crystal  space group  method  static εr
ZrTe5  Cm  r²SCAN and r²SCAN+rVV10  79
ordered Mg0.5Cd0.5Se  P3m1  r²SCAN and r²SCAN+rVV10  8
(H3O)Al(H5O2)F5·2H2O  Pc  r²SCAN and r²SCAN+rVV10  8
InS  Pnnm  DFT-r2SCAN  14